DFT results

1. Zr3GeN (Cmcm): r2SCAN average volume per atom 17 Å3/atom
2. K3Gd3P4S16 (C2/c): r2SCAN+rVV10 effective mass of electrons in the [101] direction 5.1 m0, electron effective mass at 7° from [10−1] 42 m0, electron effective mass along [010] 50 m0
3. Cu3InCr8S16 (R3m): r2SCAN plasma frequency ωp 0.85 eV, vF,rms 1.31 ×10⁵ m/s, λ × ρ0 95.1 ×10⁻¹⁶ Ω m², lowest plasma frequency ωp 0.71 eV, maximum Drude plasma frequency 0.92 eV, product of resistivity and electron mean free path along the most favourable axis 83.0 ×10⁻¹⁶ Ω m²
4. Hf3Ti2In4 (C2/m): r2SCAN shortest Ti–In bond length 2.97 Å, shortest Hf–In bond length 3.02 Å, shortest Hf–Ti bond length 3.02 Å